Computed values

According to HISS, a Sn-on-Sb substitution (Sn_{Sb}) in Sr₃Pd₄Bi₂Sb₂ (P3̄m1, trigonal) (x_Sn = 25%) has an electronic DOS in a window of about ±0.4 eV centered on the Fermi energy of 0.307 states/eV per atom.
According to r²SCAN, a neutral Se vacancy (site 3 of 4) in RbTi5Se8 (C2/m) (28-atom cell) has an electronic DOS in a window of about ±0.4 eV centered on the Fermi energy of 0.672 states/eV per atom.